Computed values

## Sc$_3$ZnN [No. 74], Mo$_{Sc}$ center (13-fold site), x_Mo = 16.7%
HSE06 results
computed highest occupied to lowest unoccupied eigenvalue gap: 0.000 eV

## GaAl$_5$PAs$_5$ [No. 146], neutral V$_{As}$ center (site 1 of 3), 24-atom simulation cell
DD-RSH-CAM results
computed highest occupied to lowest unoccupied eigenvalue gap: 0.000 eV
maximum site-projected spin moment: 0.085 μB

## SnGe$_4$Si$_7$ [No. 156], neutral Sn$_{i}$ center, 36-atom simulation cell
TPSS results
computed highest occupied to lowest unoccupied eigenvalue gap: 0.000 eV

## trirutile Ta$_2$VO$_6$, Ge$_{O}$ center (site 1 of 2), 1 in every 24 substituted
PBEsol results
remark: not the ground state; doubtful: the cell isn't fully relaxed
computed highest occupied to lowest unoccupied eigenvalue gap: 0.000 eV

## 3C-silicon carbide [No. 216], Li$_{Si}$ center, 1 in every 27 substituted
r2SCAN results
computed highest occupied to lowest unoccupied eigenvalue gap: 0.079 eV

## ordered In$_{0.5}$Ga$_{0.375}$Al$_{0.125}$Sb [No. 8]
rMS-RPBEl results
computed highest occupied to lowest unoccupied eigenvalue gap: 0.000 eV

## Ra$_2$LaOsO$_6$ [No. 225], neutral Cu$_{i}$ center, 30-atom simulation cell
HISS results
remark: not the ground state
computed highest occupied to lowest unoccupied eigenvalue gap: 0.000 eV
net spin magnetization integrated over the cell: 8 μB
maximum site-projected spin moment: 1.729 μB

## ZrRh3B [Pm-3m]
PBEsol results
computed highest occupied to lowest unoccupied eigenvalue gap: 0.000 eV

## ordered BiSbSe$_{0.5}$Te$_{2.5}$ [No. 12]
rev-vdW-DF2 results
computed highest occupied to lowest unoccupied eigenvalue gap: 0.179 eV

## spinel zinc gallate [No. 227], Au$_{Ga}$ center, x_Au = 12.5%
DSH results
computed highest occupied to lowest unoccupied eigenvalue gap: 3.113 eV
net spin magnetization integrated over the cell: 2 μB
maximum site-projected spin moment: 0.879 μB

## InGa$_5$AlAs$_7$ [No. 160], neutral V$_{As}$ center (site 1 of 7), 42-atom simulation cell
r2SCAN results
computed highest occupied to lowest unoccupied eigenvalue gap: 0.000 eV

## PbSnSSe [No. 10], neutral Pb$_{i}$ center, 32-atom simulation cell
r2SCAN results
computed highest occupied to lowest unoccupied eigenvalue gap: 0.114 eV